First-principles data

compound	symmetry	case	method	wire-grid extinction ratio at 365 nm [dB]	wire-grid transmittance at 365 nm [%]
InSn3As	Pmn21	gap: HSE06, wavelength: 365, period: 100, width: 30, height: 150	Meep, on r²SCAN	47.5	61
W₂CuGaAl₄	P-4m2, no. 115	-	Meep, on r²SCAN	53.9	57
cubic Ti₂C	-	-	Meep, on r²SCAN	26.8	66
Ag₂Te₃	Fdd2, no. 43	-	Meep, on r²SCAN+rVV10	22.9	65
Zr₂OsPtSb₂	P-4m2, no. 115	-	Meep, on r²SCAN with the gap of HSE06	52.3	55
Ca₃LaIn₄	R-3m, no. 166	-	Meep, on r²SCAN	18.8	64
Zr₆Re₂Os	Cmcm, no. 63	-	Meep, on r²SCAN	40.6	64
LiNb2O4	Pnnm	-	Meep, on r²SCAN	15.5	74
RuGaAl	P4/nmm, no. 129	-	Meep, on r²SCAN	50.4	60
Ta₂ReAu₃	P4/mmm, no. 123	-	Meep, on r²SCAN	46.0	61
Li₂AgSb	F-43m, no. 216	gap: G0W0, wavelength: 365, period: 100, width: 30, height: 150	Meep, on r²SCAN+rVV10 with the gap of G₀W₀@r²SCAN	56.6	56
half-Heusler MgAgSb	-	-	Meep, on r²SCAN	39.1	67
TiIr₂Be	Fm-3m, no. 225	gap: HSE06, wavelength: 365, period: 100, width: 30, height: 150	Meep, on PBEsol	50.8	55
LaW₂Al₄	I4/mmm, no. 139	-	Meep, on r²SCAN	28.4	65
Ni₃Pt₃Rh₄Ir₂O₁₈	P3, no. 143	-	Meep, on r²SCAN+U with the gap of HSE06	27.6	66
SrTcO₃	Pnma, no. 62	-	Meep, on r²SCAN with the gap of HSE06	27.2	65
Ni₂Si	Pnma, no. 62	-	Meep, on r²SCAN	21.7	65
Pt3Se4	R-3m	-	Meep, on r²SCAN+D4	21.9	65
W₅Cu₂Al₁₃	I4/m, no. 87	-	Meep, on r²SCAN	51.5	57
PdRh₃Mo₂O₁₂	Cmm2, no. 35	gap: HSE06, wavelength: 365, period: 100, width: 30, height: 255	Meep, on r²SCAN+U	31.2	57
TaMo₄N₃	P-6m2, no. 187	-	Meep, on r²SCAN	42.3	62
Bi₂O₂Te	P-3m1, no. 164	-	Meep, on r²SCAN with the gap of HSE06	39.9	62
ErNbRu₂	Fm-3m, no. 225	-	Meep, on r²SCAN	45.4	61
Bi₂O₂Se	I4/mmm, no. 139	-	Meep, on r²SCAN with the gap of HSE06	27.9	62